adsorbed SiH2I2 on bare Pd(111), coverage 0.95 per nm², reacted: split into SiH (on Pd), H (on Pd) and 2 × I (on Pd), 1 Si-H and 2 I-Si bonds opened / r2SCAN+rVV10 / net atomic (Bader) charge on the original adsorbate atoms 1.04 e / adsorption-induced work function change -0.47 eV
HBr adsorbed on bare rutile GeO2(110), coverage 0.93 per nm², reacted: split into Br (on Ge) and H (on O), 1 Br-H bond opened / r2SCAN+rVV10 / net atomic (Bader) charge on the original adsorbate atoms 0.14 e / adsorption-induced change in vacuum level, ΔE_vac -0.15 eV